HSE06 on r2SCAN+rVV10 geometries run on a free-standing (110) film of 6 cation layers cut from tetragonal (P42/nmc) ZrO2, indexed on a 3.6 × 3.6 × 5.2 Å cell, with 2 × (O replaced by 2 F) on each face per 26 Å² cell (remark: not checked against measurements; it may have no barrier to the lower form; only metastable; the k-mesh can miss a band edge) finished: ionisation energy on the higher-vacuum-level side = 8.85 eV, IE (lower-E_vac face) = 8.73 eV, χ (face with higher E_vac) = 3.09 eV, electron affinity relative to the lower of the film's two vacuum levels = 2.97 eV, computed band gap (counting any surface states) = 5.76 eV
HSE06 on r2SCAN+rVV10 geometries run on t-HfO₂ (100) slab in vacuum (P42/nmc, 7 cation layers), indexing cell: 3.6 × 3.6 × 5.2 Å, adsorbates: none (remark: not checked against measurements; the k-mesh can miss a band edge) finished: IP (average of both sides) = 6.34 eV, electron affinity χ (two-surface average) = 1.35 eV, computed band gap (counting any surface states) = 4.99 eV
one-shot HSE06 on r2SCAN+rVV10 orbitals and geometries run on a free-standing (110) film of 6 cation layers cut from tetragonal (P42/nmc) Hf0.5Zr0.5O2, indexed on a 3.6 × 3.6 × 5.2 Å cell, Hf and Zr in alternate planes, at -3% biaxial strain, bare (remark: this method missed its lab check; it may have no barrier to the lower form; only metastable; the k-mesh can miss a band edge) finished: ionisation energy from the bulk band edge (mean of both faces) = 9.00 eV